A vacancy of O next to interstitial H in Cu2O (space group Pn-3m) (charge -1) was studied in r2SCAN (remark: such values missed their lab check, which had only other elements), where its initial-state Cu 2p core-level shift (CLS) in binding energy vs. pristine bulk, mean over 2 atoms 1.2 Å from the defect centre equals -0.78 eV, its initial-state Cu 2p core-level shift (CLS) in binding energy vs. pristine bulk, mean over 2 atoms 2.4 Å from the defect centre equals -0.71 eV, its initial-state Cu 2p core-level shift (CLS) in binding energy vs. pristine bulk, mean over 2 atoms 2.7 Å from the defect centre equals -0.89 eV and its initial-state Cu 2p core-level shift (CLS) in binding energy vs. pristine bulk, mean over 4 atoms 3.3 Å from the defect centre equals -0.40 eV.